According to r²SCAN+rVV10//rev-vdW-DF2, HCOOH* → CHOH* + O* on Cp-precovered Mo(110) (2.3 Cp/nm²) (surface cell area 1.75 nm²) (remark: the same calculation in rev-vdW-DF2 missed its lab check on clean surfaces' barriers; the barrier may be too high, as the path starts above the reactants' lowest state; any barrier to entering the layer is left out) has a transition-state energy referenced to the vapor-phase reactant of -1.38 eV.
According to RPBE//rev-vdW-DF2, the reaction RuO2* → RuO* + O* on Ru(0001) precovered with 5.9 I per nm² (1.02 nm² cell) (remark: the barrier may be too high, as the path starts above the reactants' lowest state; any barrier to entering the layer is left out) has a transition-state energy referenced to the vapor-phase reactant of -1.93 eV.